DFT results

Q: What does DD-PBE0 on HSE06 geometries give for the Au–F complex (Au_Si–F_i) in diamond cubic silicon [Fd-3m] (charge 0, spin 1, about Cs symmetry, nucleus: Si with 4 Si at 2.34 to 2.36 Å, 3.74 Å from the atom with the most spin) (remark: the ground state is unsure)?
A: The N↑ − N↓ in the atom's Voronoi cell is 0.043 electrons.